{"formula": "ordered Sc0.25Al0.5Ga0.25N", "sg": "Pmm2", "case": "in the YAl2GaN4 lattice", "xc": "GGA-PBEsol", "calculated bandgap energy [eV]": 2.6}
{"formula": "Pd3Au", "sg": "I4/mmm", "xc": "GGA-PBEsol", "remark": "doubtful", "mean density of states in a window of roughly ±0.2 eV centred on EF [states/eV per atom]": 1.596, "average Fermi velocity [10⁵ m/s]": 2.435}
{"formula": "Ta3MoN2", "sg": "P3m1", "xc": "AM05", "volume per atom [Å3/atom]": 13}
{"formula": "Ba3Br2Cl4", "sg": "Amm2", "xc": "optB88-vdW", "volume per atom [Å3/atom]": 32}
{"formula": "InGa5Sb6", "sg": "P3m1", "xc": "r2SCAN meta-GGA", "remark": "without LO-TO splitting", "highest Γ-point phonon frequency [cm-1]": 221}
{"formula": "Ti2Sn", "sg": "P63/mmc", "xc": "WC", "ΔHf [eV per atom]": -0.4}
{"formula": "ilmenite-type MgSnO3", "sg": "R-3", "xc": "GGA-PBEsol", "static dielectric constant ε0": 11, "observed": "MgSnO3 (phase not stated): static permittivity 33 (ceramic, 293 K, at 1 MHz)"}
{"formula": "NiAg5", "sg": "Cmmm", "case": "biaxial ε∥ = +0.75%, (001) plane", "xc": "DFT-LDA", "mean density of states in a window of roughly ±0.2 eV centred on EF [states/eV per atom]": 0.394}
{"formula": "GaSnIO6", "sg": "P312", "xc": "r2SCAN meta-GGA", "softest optical mode frequency at q = 0 (negative if unstable) [cm-1]": 51.93, "one-third of the trace of the high-frequency dielectric tensor": 5.031, "mean long-wavelength refractive index": 2.243}
{"formula": "ordered Sr0.5Ca1.5Pt3Zn", "sg": "R3m", "xc": "PET-MAD-S 1.6 (machine-learned potential)", "bulk modulus K [GPa]": 110}
{"formula": "Zn2PbSeS3", "sg": "Cm", "xc": "PET-MAD-S 1.6+D3(BJ) (machine-learned potential)", "ΔHf [eV per atom]": -0.6}
{"formula": "Mo3Ge4Si2", "sg": "C222", "case": "on the lattice of Ta3Ge4Si2", "xc": "HSE06 hybrid DFT", "calculated bandgap energy [eV]": 0.3}
{"formula": "ordered In0.25Ga0.75P0.75As0.25", "sg": "Cm", "xc": "GGA-PBEsol", "volume per atom [Å3/atom]": 22}
{"formula": "BaCaOSe", "sg": "P63mc", "xc": "GGA-PBEsol", "ΔHf [eV per atom]": -2.3}
{"formula": "ordered Cd0.8Hg0.2S0.8Te0.2", "sg": "Imm2", "case": "biaxial ε∥ = -1%, (001) plane", "xc": "DFT-LDA", "volume per atom [Å3/atom]": 26}
{"formula": "GeSi5C5Sn", "sg": "P3m1", "xc": "rMS-RPBEl", "volume per atom [Å3/atom]": 13}